formula	space group	case	functional	remark	result
AsP	P3m1	-	DFT (r2SCAN)	-	density of states within about 0.2 eV of the Fermi energy 0.120 states/eV per atom
Sn<sub>2</sub>Si<sub>3</sub>C<sub>2</sub>Ge<sub>3</sub>	I-4m2	(100) surface, 3.7 Å thick layer	vdW-DF3-opt1	doubtful	density of states within about 0.2 eV of the Fermi energy 0.357 states/eV per atom
hafnium zirconium nitride (HfZr<sub>4</sub>N)	P-1	(110) surface, 3.7 Å thick layer	HSE03	-	density of states within about 0.2 eV of the Fermi energy 1.017 states/eV per atom
Nb<sub>6</sub>CN<sub>2</sub>	-	(10-10) film, around 9 Å in thickness, indices relative to the ordered structure's axes, outermost Nb exchanged for W	DFT (LDA)	-	density of states within about 0.2 eV of the Fermi energy 0.666 states/eV per atom
calcium rhodium antimonide (Ca<sub>2</sub>Rh<sub>2</sub>Sb)	C2/c	(100) surface, 14.4 Å thick layer	optPBE-vdW	-	density of states within about 0.2 eV of the Fermi energy 0.391 states/eV per atom
Cr5Ir	P4/mmm	(110) surface, 4.0 Å film	SOGGA	-	density of states within about 0.2 eV of the Fermi energy 1.174 states/eV per atom; largest local magnetic moment (spin contribution) 0.003 μB
Pt4Zn3Ga	I4/mmm	(100) surface, 4.0 Å film	DFT (PBEsol)	doubtful	density of states within about 0.2 eV of the Fermi energy 0.476 states/eV per atom
zirconium carbide (Zr<sub>3</sub>C)	-	(11-20) film, thickness ≈ 8 Å	DFT (r2SCAN)	-	density of states within about 0.2 eV of the Fermi energy 0.948 states/eV per atom
orthorhombic RuB<sub>2</sub>	-	-	DFT (r2SCAN)	-	density of states within about 0.2 eV of the Fermi energy 0.191 states/eV per atom
lanthanum iron iridium silicide (LaFeIrSi<sub>2</sub>)	I-4m2	(100) surface, 10.2 Å thick layer	DFT (r2SCAN)	doubtful	density of states within about 0.2 eV of the Fermi energy 0.490 states/eV per atom; electron spin polarization in an energy window around E<sub>F</sub> -11.60 %; largest local magnetic moment (spin contribution) 2.463 μB
CaRuP	-	(100) film, about 12 Å thick (on the ordered crystal's own axes), with La for the outermost Ca	HSE12	-	density of states within about 0.2 eV of the Fermi energy 0.283 states/eV per atom
intermetallic Mn<sub>2</sub>IrAl	F-43m	-	r²SCAN+rVV10	-	density of states within about 0.2 eV of the Fermi energy 0.207 states/eV per atom; avg. Fermi velocity v<sub>F</sub> 7.172 10⁵ m/s; electron spin polarization in an energy window around E<sub>F</sub> 83.23 %; largest local magnetic moment (spin contribution) 4.003 μB